Q: What does r2SCAN+rVV10 give for initially bare 4H-SiC(112̄0) slab + 7.5 H nm⁻² (1.07 nm² cell) (remark: this method missed its lab check on level shifts)?
A: The ΔE_vac vs. the unmodified surface (referenced to the potential deep in the slab) is -0.56 eV.

Task: estimate the HSE06//r2SCAN+rVV10 result for a GaAs(110) slab with 0.7 HCl per nm² adsorbed on its originally bare surface (1.35 nm² cell) (remark: r2SCAN+rVV10 missed its lab check on level shifts).
Answer: ΔE_vac vs. the unmodified surface (referenced to the potential deep in the slab) 0.25 eV

Q: What does RPBE//r2SCAN+rVV10 give for fluorinated α-Al₂O₃ (0001) surface with 15.3 bridging F/nm², after uptake of 4.4 HF/nm² (1.37 nm² cell) (remark: a rebuilt layer, which a real surface needn't reach)?
A: The ΔE_vac vs. the unmodified surface (referenced to the potential deep in the slab) is 0.21 eV.

Task: estimate the rev-vdW-DF2//r2SCAN+rVV10 result for the rearranged F,NH-containing a-Si₃N₄ surface after replacement of 5.2 N per nm² by 3 F per N (1.16 nm² cell) (remark: a rebuilt layer, which a real surface needn't reach; one patch of a glass that a learned potential made).
Answer: ΔE_vac vs. the unmodified surface (referenced to the potential deep in the slab) 0.98 eV

Task: estimate the HSE06//r2SCAN+rVV10 result for fluorinated anatase TiO2(101), with 5.2 terminal F and 5.2 bridging F per nm², after adsorbing 3.4 HF per nm² (1.16 nm² cell) (remark: a rebuilt layer, which a real surface needn't reach).
Answer: ΔE_vac vs. the unmodified surface (referenced to the potential deep in the slab) -0.18 eV

Task: estimate the rev-vdW-DF2//r2SCAN+rVV10 result for initially bare In0.5Ga0.5As(110), after adsorbing 1.4 Cl per nm² (1.46 nm² cell) (remark: a rebuilt layer, which a real surface needn't reach; r2SCAN+rVV10 missed its lab check on level shifts; the alloy is an ordered stand-in).
Answer: ΔE_vac vs. the unmodified surface (referenced to the potential deep in the slab) 0.28 eV

Task: estimate the HSE06//r2SCAN+rVV10 result for Ge(100)-(2×1):H (one H on each dimer atom) with 6.3 H per nm² replaced by F (1.28 nm² cell) (remark: r2SCAN+rVV10 missed its lab check on level shifts).
Answer: ΔE_vac vs. the unmodified surface (referenced to the potential deep in the slab) 2.55 eV

Task: estimate the HSE06//r2SCAN+rVV10 result for partially Br-exchanged GaN(101̄0) (2.0 NH₂ per nm² replaced by Br), originally with one NH₂ on each top Ga and one H on each top N (0.99 nm² cell).
Answer: ΔE_vac vs. the unmodified surface (referenced to the potential deep in the slab) 0.87 eV

Task: estimate the RPBE//r2SCAN+rVV10 result for initially bare rutile SnO2(110), after replacing 3.1 O per nm² by S (1.29 nm² cell) (remark: sensitive to the slab's thickness).
Answer: ΔE_vac vs. the unmodified surface (referenced to the potential deep in the slab) -0.19 eV

Q: What does HSE06//r2SCAN+rVV10 give for initially clean monoclinic HfO₂(1̄11) with 3.1 HCl per nm² adsorbed (1.31 nm² cell) (remark: a rebuilt layer, which a real surface needn't reach)?
A: The ΔE_vac vs. the unmodified surface (referenced to the potential deep in the slab) is 0.29 eV.

Q: What does rev-vdW-DF2//r2SCAN+rVV10 give for initially bare MgO(100) with 2.8 × 10¹⁴ O cm⁻² replaced by S (1.41 nm² cell)?
A: The ΔE_vac vs. the unmodified surface (referenced to the potential deep in the slab) is 1.70 eV.

Task: estimate the r2SCAN+rVV10 result for a restructured, hydroxylated tetragonal-phase SrTiO₃(001) slab, SrO-terminated, with OH bridging pairs of Sr and lattice OH, 0.8 OH per square nanometre swapped for Br (1.21 nm² cell).
Answer: ΔE_vac vs. the unmodified surface (referenced to the potential deep in the slab) 0.84 eV

Task: estimate the rev-vdW-DF2//r2SCAN+rVV10 result for initially clean monoclinic WO₃(001) with 1.8 HF per nm² adsorbed (1.08 nm² cell).
Answer: ΔE_vac vs. the unmodified surface (referenced to the potential deep in the slab) 0.09 eV

Q: What does RPBE//r2SCAN+rVV10 give for initially bare α-MoO3(010), after adsorbing 10.8 HBr per nm² (1.29 nm² cell) (remark: a rebuilt layer, which a real surface needn't reach; the slab may be too thin)?
A: The ΔE_vac vs. the unmodified surface (referenced to the potential deep in the slab) is -1.02 eV.

Task: estimate the HSE06//r2SCAN+rVV10 result for HCl-exposed hydroxylated m-ZrO₂(1̄11) (starting surface 4.5 bridging OH/nm², HCl uptake 0.8 per nm²) (1.33 nm² cell) (remark: a rebuilt layer, which a real surface needn't reach).
Answer: ΔE_vac vs. the unmodified surface (referenced to the potential deep in the slab) 0.26 eV

Task: estimate the r2SCAN+rVV10 result for F adsorbed on clean Si(111)-2×2 (adatom and rest-atom structure), 1.3 atoms/nm² (1.53 nm² cell) (remark: this method missed its lab check on level shifts).
Answer: ΔE_vac vs. the unmodified surface (referenced to the potential deep in the slab) 0.23 eV

Task: estimate the HSE06//r2SCAN+rVV10 result for restructured a-SiO₂ terminated by free OH after adsorption of 5.5 HCl molecules per nm² (1.45 nm² cell) (remark: a rebuilt layer, which a real surface needn't reach; one patch of a glass that a learned potential made).
Answer: ΔE_vac vs. the unmodified surface (referenced to the potential deep in the slab) 0.78 eV

Q: What does rev-vdW-DF2//r2SCAN+rVV10 give for diamond(111), with one H on each top C atom, after replacing 18.3 H per nm² by Cl (0.88 nm² cell) (remark: a rebuilt layer, which a real surface needn't reach; r2SCAN+rVV10 missed its lab check on level shifts)?
A: The ΔE_vac vs. the unmodified surface (referenced to the potential deep in the slab) is 2.66 eV.

Q: What does HSE06//r2SCAN+rVV10 give for bixbyite Y₂O₃(111) with 3.1 bridging OH nm⁻², after Br substitution of 3.1 OH nm⁻² (1.94 nm² cell)?
A: The ΔE_vac vs. the unmodified surface (referenced to the potential deep in the slab) is 1.90 eV.

Q: What does RPBE//r2SCAN+rVV10 give for a restructured fluorinated hexagonal-La₂O₃(0001) slab with F, after exchanging 0.8 O per nm² for 2 F each (1.20 nm² cell)?
A: The ΔE_vac vs. the unmodified surface (referenced to the potential deep in the slab) is 0.02 eV.

Q: What does RPBE//r2SCAN+rVV10 give for initially clean rutile GeO₂(110) with 5.6 adsorbed HF molecules per nm² (1.07 nm² cell) (remark: sensitive to the slab's thickness)?
A: The ΔE_vac vs. the unmodified surface (referenced to the potential deep in the slab) is -0.14 eV.